Within optB88-vdW//rev-vdW-DF2, the reaction MoO2Br2(g) + H2O(g) → Mo(s) + 3/2 O2(g) + 2 HBr(g) (remark: this method missed its lab check, putting depositions too far uphill) is found to have an E_elec(products) − E_elec(reactants) of 8.13 eV, a ΔG at 200 °C with each gas at 1 bar of 7.00 eV, a ΔG at 300 °C with each gas at 1 bar of 6.82 eV and a ΔG at 400 °C with each gas at 1 bar of 6.63 eV.
Within RPBE//rev-vdW-DF2, the reaction Ru(MeCp)2(g) + 12 HCOOH(g) → Ru(s) + 24 CO(g) + 19 H2(g) (remark: this method missed its lab check, putting depositions too far uphill) is found to have an E_elec(products) − E_elec(reactants) of 25.29 eV, a ΔG at 200 °C with each gas at 1 bar of 0.36 eV, a ΔG at 300 °C with each gas at 1 bar of -3.80 eV and a ΔG at 400 °C with each gas at 1 bar of -7.99 eV.